Simulation summary

compound; symmetry; functional; energy of formation [eV/atom]
TaNb2W; P4/mmm; r2SCAN; 0.00
CaCs4Ge3Br12; Im-3m; r2SCAN+rVV10; -1.47
YSbO4; P21/c; r2SCAN; -2.63
indium tin telluride (InSnTe3); P-31m; r2SCAN+rVV10; -0.26